1. methylated amorphous SiO2 as a model for SiOCH, with 2.8 Si–CH3 nm⁻² and 1.4 OH nm⁻², reaction O-H* + Ru(EtCp)2 → O-Ru(EtCp)* + EtCpH (Ru(EtCp)2 = bis(ethylcyclopentadienyl)ruthenium), 1.45 nm² supercell, gas pressure 10 Pa: transition-state theory on ωB97M-V//r2SCAN+rVV10 (remark: r2SCAN+rVV10 missed its lab check on sticking probabilities; a higher saddle may lie on the way; one patch of a glass that a learned potential made; the slab may have a lower form) Arrhenius activation energy E_a with the adsorbed state as initial state, T = 250 °C 2.21 eV, base-10 logarithm of the unimolecular rate constant from the adsorbed state in s⁻¹ at 250 °C -9.1, lg(k_rev/s⁻¹), T = 250 °C 5.5, log10(r_fwd / s⁻¹) per site at 250 °C, reverse reaction neglected -14.6
2. amorphous Si3N4 surface with 4.3 NH2 nm⁻² and 4.3 NH nm⁻², reaction [C2F3O2]* + Ru(tmm)(CO)3 → [C2F3O2]Ru(tmm)(CO)2* + CO (Ru(tmm)(CO)3 = tricarbonyl(trimethylenemethane)ruthenium) at a full inhibitor layer of CF3COOH (bound by CF3COOH + NH2* → C2O2F3* + NH3; 3.4 per nm²), 1.16 nm² supercell, gas pressure 10 Pa: transition-state theory on r2SCAN+rVV10 (remark: not checked against measurements; an unconfirmed saddle; its edge-sharing tetrahedra may be unusually reactive; one patch of a glass that a learned potential made; the slab has a lower form; with estimated vibrations) Arrhenius activation energy E_a with the adsorbed state as initial state, T = 250 °C 1.79 eV, log10 of the prefactor of the reaction from the adsorbed state in s⁻¹ at 250 °C 13.5, base-10 logarithm of the unimolecular rate constant from the adsorbed state in s⁻¹ at 250 °C -3.8, lg(k_rev/s⁻¹), T = 250 °C 10.6, log10 of the reactive uptake coefficient at 250 °C -16.6
3. amorphous Al2O3 with 7.2 OH per 100 Å² of surface, reaction [C2H5O]* + Mo(PhEt)2 → [C2H5O]Mo(PhEt)* + PhEt (Mo(PhEt)2 = bis(ethylbenzene)molybdenum) at a full inhibitor layer of ethanol (bound by EtOH + OH* → C2H5O* + H2O; 5.4 per nm²), 1.11 nm² supercell, gas pressure 10 Pa: transition-state theory on r2SCAN+rVV10 (remark: not checked against measurements; an unconfirmed saddle; crowded by its periodic images; one patch of a glass that a learned potential made; the slab has a lower form; with estimated vibrations) Arrhenius activation energy E_a with the adsorbed state as initial state, T = 250 °C 2.70 eV, log10 of the prefactor of the reaction from the adsorbed state in s⁻¹ at 250 °C 12.2, base-10 logarithm of the unimolecular rate constant from the adsorbed state in s⁻¹ at 250 °C -13.8